Calculated properties

tetragonal MgBa2S2Br2 (I4/mmm) by MS-PBEl => calculated band gap 3.0 eV
rhombohedral Ga2In3P2As3 (R3m) by DFT (r2SCAN) => calculated smallest direct gap 0.253 eV